transition-state theory on r2SCAN+rVV10 (no better than guessing on published processes) gives the initial uptake of tricarbonyl(2,3-dimethylbutadiene)ruthenium after the inhibitor acetylacetone (enol) (100 Pa; a full layer wherever it stays) on clean TiN(100) versus NH₂/NH-terminated amorphous Si₃N₄ (4.3 and 4.3 nm⁻², respectively) (gas-phase precursor at a pressure of 10 Pa) (remark: this method missed its lab check on sticking probabilities; first steps on ideal surfaces, not a film's selectivity; one patch of a glass that a learned potential made; the slab has a lower form; this approach missed its lab check on selectivity; uptake on TiN(100) may be too low) a log10 of the uptake rate on TiN(100) over that on Si3N4 (150 °C) of -28.1, a log10 of the uptake rate on TiN(100) over that on Si3N4 (250 °C) of -23.2 and a log10 of the uptake rate on TiN(100) over that on Si3N4 (350 °C) of -19.8.